We ran DFT (PBEsol) on BeZnS2 (P-4m2) and found that its static ε_r is 8.3.